an isolated pair of neutral F atoms, lowest electronic state found, relative to the separate atoms | scalar-relativistic ωB97M-V (remark: not checked against measurements) | energy relative to the separated atoms at R = 0.07 Å 10527.9 eV | energy relative to the separated atoms at R = 0.1 Å 6253.5 eV | energy relative to the separated atoms at R = 0.125 Å 4379.7 eV | energy relative to the separated atoms at R = 0.15 Å 3217.3 eV | energy relative to the separated atoms at R = 0.2 Å 1934.1 eV | energy relative to the separated atoms at R = 0.25 Å 1267.1 eV
pair of neutral Co and Rh atoms in vacuum, ΔE = E_pair − ΣE_atom, lowest electronic state identified | scalar-relativistic LDA (remark: not checked against measurements) | energy relative to the separated atoms at R = 1.3 Å 19.13 eV | energy relative to the separated atoms at R = 1.4 Å 9.144 eV | energy relative to the separated atoms at R = 1.5 Å 3.159 eV | energy relative to the separated atoms at R = 1.6 Å -0.341 eV | energy relative to the separated atoms at R = 1.8 Å -3.904 eV | energy relative to the separated atoms at R = 2 Å -4.812 eV
pair of neutral Be and Te atoms in vacuum, ΔE = E_pair − ΣE_atom, lowest electronic state identified | scalar-relativistic Hartree-Fock (remark: not checked against measurements) | energy relative to the separated atoms at R = 0.4 Å 855.4 eV | energy relative to the separated atoms at R = 0.45 Å 638.5 eV | energy relative to the separated atoms at R = 0.5 Å 485.9 eV | energy relative to the separated atoms at R = 0.6 Å 286.7 eV | energy relative to the separated atoms at R = 0.7 Å 172.6 eV | energy relative to the separated atoms at R = 0.8 Å 107.7 eV
pair of neutral Y and Au atoms in vacuum, ΔE = E_pair − ΣE_atom, lowest electronic state identified | scalar-relativistic MP2 (remark: not checked against measurements) | energy relative to the separated atoms at R = 0.35 Å 10416.8 eV | energy relative to the separated atoms at R = 0.4 Å 7177.2 eV | energy relative to the separated atoms at R = 1 Å 250.9 eV | energy relative to the separated atoms at R = 1.1 Å 157.0 eV | energy relative to the separated atoms at R = 1.2 Å 99.41 eV | energy relative to the separated atoms at R = 1.3 Å 63.34 eV
pair of neutral Zn and Pb atoms in vacuum, ΔE = E_pair − ΣE_atom, lowest electronic state identified | scalar-relativistic ωB97M-V (remark: not checked against measurements; lacks spin-orbit coupling, which matters here) | energy relative to the separated atoms at R = 1.1 Å 132.1 eV | energy relative to the separated atoms at R = 1.2 Å 83.93 eV | energy relative to the separated atoms at R = 1.3 Å 53.82 eV | energy relative to the separated atoms at R = 1.4 Å 34.80 eV | energy relative to the separated atoms at R = 1.5 Å 22.59 eV | energy relative to the separated atoms at R = 1.6 Å 14.65 eV
an isolated pair of neutral Zn and Ba atoms, lowest electronic state found, relative to the separate atoms | scalar-relativistic r²SCAN (remark: not checked against measurements) | energy relative to the separated atoms at R = 1.3 Å 50.65 eV | energy relative to the separated atoms at R = 1.4 Å 34.66 eV | energy relative to the separated atoms at R = 1.5 Å 23.92 eV | energy relative to the separated atoms at R = 1.6 Å 16.65 eV | energy relative to the separated atoms at R = 1.8 Å 8.283 eV | energy relative to the separated atoms at R = 2 Å 4.229 eV
pair of neutral Te and Ta atoms in vacuum, ΔE = E_pair − ΣE_atom, lowest electronic state identified | scalar-relativistic Hartree-Fock (remark: not checked against measurements; lacks spin-orbit coupling, which matters here) | energy relative to the separated atoms at R = 1.8 Å 10.99 eV | energy relative to the separated atoms at R = 2 Å 3.089 eV | energy relative to the separated atoms at R = 2.2 Å -0.420 eV
an isolated pair of neutral Rb and Tl atoms, lowest electronic state found, relative to the separate atoms | scalar-relativistic Hartree-Fock (remark: not checked against measurements) | energy relative to the separated atoms at R = 0.35 Å 10216.6 eV | energy relative to the separated atoms at R = 0.4 Å 7058.6 eV | energy relative to the separated atoms at R = 0.45 Å 4969.2 eV | energy relative to the separated atoms at R = 0.5 Å 3538.6 eV | energy relative to the separated atoms at R = 0.6 Å 1926.8 eV | energy relative to the separated atoms at R = 0.7 Å 1135.0 eV
pair of neutral Ca and Tl atoms in vacuum, ΔE = E_pair − ΣE_atom, lowest electronic state identified | scalar-relativistic CCSD(T) (remark: not checked against measurements; lacks spin-orbit coupling, which matters here) | energy relative to the separated atoms at R = 2.8 Å 0.017 eV
an isolated pair of neutral Sr and W atoms, lowest electronic state found, relative to the separate atoms | scalar-relativistic PBE0 (remark: not checked against measurements; lacks spin-orbit coupling, which matters here) | energy relative to the separated atoms at R = 1.8 Å 6.643 eV | energy relative to the separated atoms at R = 2 Å 2.995 eV | energy relative to the separated atoms at R = 2.2 Å 1.254 eV | energy relative to the separated atoms at R = 2.4 Å 0.469 eV | energy relative to the separated atoms at R = 2.6 Å -0.345 eV | energy relative to the separated atoms at R = 2.8 Å -0.783 eV
an isolated pair of neutral Cr and Nb atoms, lowest electronic state found, relative to the separate atoms | scalar-relativistic PBE0 (remark: not checked against measurements) | energy relative to the separated atoms at R = 0.6 Å 919.5 eV | energy relative to the separated atoms at R = 0.7 Å 525.2 eV | energy relative to the separated atoms at R = 0.8 Å 292.7 eV | energy relative to the separated atoms at R = 0.9 Å 166.0 eV | energy relative to the separated atoms at R = 1 Å 95.62 eV | energy relative to the separated atoms at R = 1.1 Å 55.02 eV
an isolated pair of neutral S and Kr atoms, lowest electronic state found, relative to the separate atoms | scalar-relativistic MP2 (remark: not checked against measurements) | energy relative to the separated atoms at R = 0.9 Å 174.9 eV | energy relative to the separated atoms at R = 1 Å 117.6 eV | energy relative to the separated atoms at R = 1.1 Å 77.95 eV | energy relative to the separated atoms at R = 1.2 Å 51.06 eV | energy relative to the separated atoms at R = 1.3 Å 33.18 eV | energy relative to the separated atoms at R = 1.4 Å 21.45 eV
an isolated pair of neutral F and Ar atoms, lowest electronic state found, relative to the separate atoms | scalar-relativistic PBE0 (remark: not checked against measurements) | energy relative to the separated atoms at R = 1.4 Å 5.883 eV | energy relative to the separated atoms at R = 1.5 Å 3.912 eV | energy relative to the separated atoms at R = 1.6 Å 2.531 eV | energy relative to the separated atoms at R = 1.8 Å 0.964 eV | energy relative to the separated atoms at R = 2 Å 0.313 eV | energy relative to the separated atoms at R = 2.2 Å 0.073 eV
pair of neutral H and Au atoms in vacuum, ΔE = E_pair − ΣE_atom, lowest electronic state identified | scalar-relativistic r²SCAN (remark: not checked against measurements) | energy relative to the separated atoms at R = 0.3 Å 524.8 eV | energy relative to the separated atoms at R = 0.35 Å 361.2 eV | energy relative to the separated atoms at R = 0.4 Å 254.9 eV | energy relative to the separated atoms at R = 0.45 Å 182.7 eV | energy relative to the separated atoms at R = 0.5 Å 132.4 eV | energy relative to the separated atoms at R = 0.6 Å 71.20 eV
pair of neutral Zr and Au atoms in vacuum, ΔE = E_pair − ΣE_atom, lowest electronic state identified | scalar-relativistic CCSD(T) (remark: not checked against measurements) | energy relative to the separated atoms at R = 1.3 Å 64.13 eV | energy relative to the separated atoms at R = 1.4 Å 40.99 eV | energy relative to the separated atoms at R = 1.5 Å 25.97 eV | energy relative to the separated atoms at R = 1.6 Å 16.22 eV | energy relative to the separated atoms at R = 1.8 Å 5.570 eV | energy relative to the separated atoms at R = 2 Å 0.497 eV
an isolated pair of neutral Kr and Hf atoms, lowest electronic state found, relative to the separate atoms | scalar-relativistic PBE0 (remark: not checked against measurements; lacks spin-orbit coupling, which matters here) | energy relative to the separated atoms at R = 1.1 Å 142.4 eV | energy relative to the separated atoms at R = 1.2 Å 95.40 eV | energy relative to the separated atoms at R = 1.3 Å 64.27 eV | energy relative to the separated atoms at R = 1.4 Å 43.88 eV | energy relative to the separated atoms at R = 1.5 Å 30.23 eV | energy relative to the separated atoms at R = 1.6 Å 20.97 eV
pair of neutral Mn and Ir atoms in vacuum, ΔE = E_pair − ΣE_atom, lowest electronic state identified | scalar-relativistic MP2 (remark: not checked against measurements; lacks spin-orbit coupling, which matters here; far from CCSD(T), as second order isn't enough) | energy relative to the separated atoms at R = 1.4 Å 13.73 eV | energy relative to the separated atoms at R = 1.5 Å 6.871 eV | energy relative to the separated atoms at R = 1.6 Å 2.771 eV
pair of neutral Si and Ni atoms in vacuum, ΔE = E_pair − ΣE_atom, lowest electronic state identified | scalar-relativistic MP2 (remark: not checked against measurements) | energy relative to the separated atoms at R = 1.2 Å 16.72 eV
pair of neutral Ca and Zr atoms in vacuum, ΔE = E_pair − ΣE_atom, lowest electronic state identified | scalar-relativistic ωB97M-V (remark: not checked against measurements) | energy relative to the separated atoms at R = 1.2 Å 58.21 eV | energy relative to the separated atoms at R = 1.3 Å 39.29 eV | energy relative to the separated atoms at R = 1.4 Å 26.61 eV | energy relative to the separated atoms at R = 1.5 Å 17.97 eV | energy relative to the separated atoms at R = 1.6 Å 12.11 eV | energy relative to the separated atoms at R = 1.8 Å 5.355 eV
pair of neutral Si and Zr atoms in vacuum, ΔE = E_pair − ΣE_atom, lowest electronic state identified | scalar-relativistic Hartree-Fock (remark: not checked against measurements) | energy relative to the separated atoms at R = 0.2 Å 10384.9 eV | energy relative to the separated atoms at R = 0.25 Å 6377.8 eV | energy relative to the separated atoms at R = 0.3 Å 4157.4 eV | energy relative to the separated atoms at R = 0.35 Å 2865.1 eV | energy relative to the separated atoms at R = 0.4 Å 2067.6 eV | energy relative to the separated atoms at R = 0.45 Å 1524.4 eV
pair of neutral K and Ir atoms in vacuum, ΔE = E_pair − ΣE_atom, lowest electronic state identified | scalar-relativistic LDA (remark: not checked against measurements) | energy relative to the separated atoms at R = 0.7 Å 634.5 eV | energy relative to the separated atoms at R = 0.8 Å 373.4 eV | energy relative to the separated atoms at R = 0.9 Å 222.7 eV
an isolated pair of neutral Fe and Os atoms, lowest electronic state found, relative to the separate atoms | scalar-relativistic ωB97M-V (remark: not checked against measurements; lacks spin-orbit coupling, which matters here) | energy relative to the separated atoms at R = 1.6 Å 4.716 eV | energy relative to the separated atoms at R = 1.8 Å 1.139 eV | energy relative to the separated atoms at R = 2 Å -0.307 eV
pair of neutral Ca and Bi atoms in vacuum, ΔE = E_pair − ΣE_atom, lowest electronic state identified | scalar-relativistic MP2 (remark: not checked against measurements; lacks spin-orbit coupling, which matters here; less sure, as one determinant describes the pair poorly) | energy relative to the separated atoms at R = 2.4 Å 1.004 eV | energy relative to the separated atoms at R = 2.6 Å 0.139 eV
pair of neutral Al and Ru atoms in vacuum, ΔE = E_pair − ΣE_atom, lowest electronic state identified | scalar-relativistic CCSD(T) (remark: not checked against measurements) | energy relative to the separated atoms at R = 0.2 Å 10439.7 eV | energy relative to the separated atoms at R = 0.25 Å 6397.6 eV | energy relative to the separated atoms at R = 0.3 Å 4184.4 eV | energy relative to the separated atoms at R = 0.35 Å 2899.0 eV | energy relative to the separated atoms at R = 0.4 Å 2086.4 eV | energy relative to the separated atoms at R = 0.45 Å 1503.5 eV